Simulation summary

- PtCu₄Al₂ [R3m], -0.8% uniaxial strain along [0001]: GGA-PBEsol cell parameter a 2.710 Å, lattice constant c 43.30 Å, theoretical density 9.101 g/cc, average nearest-neighbor distance ⟨dNN⟩ 2.526 Å, minimum first-shell distance around Pt 2.630 Å, d_max from Pt to its first coordination shell 2.710 Å
- In₃P₂Sb [F222]: GGA-PBE cell parameter a 6.179 Å, lattice constant b 6.181 Å, lattice constant c 18.58 Å, theoretical density 4.945 g/cc, average nearest-neighbor distance ⟨dNN⟩ 2.648 Å